We ran DFT-r2SCAN on an O atom (bonded to 3 In and 1 Zn; 3.91 Å from the defect) at interstitial H (charge -1; as H on metal; nearest metals Ga at 1.6 Å, Zn at 1.8 Å, Zn at 2.9 Å, Zn at 3.2 Å and Zn at 3.3 Å) in glassy InGaZnO4 (remark: not checked against measurements; a learned potential made the glass; the structure isn't a minimum in HSE06; usually not the lowest form at this charge; without the cell's charged background, about 0.2 eV higher per unit of positive charge; with the core hole its sign may differ) and found that its O 1s binding energy shift without final-state effects, relative to the O average in the defect-free film is -0.38 eV and its change in the atom's initial-state O 1s binding energy on introducing the defect is -0.57 eV.